| Compound | System | Functional | Calculated band gap [eV] |
|---|---|---|---|
| magnesium iodide | isolated sheet | HSE06@PBE | 4.6 |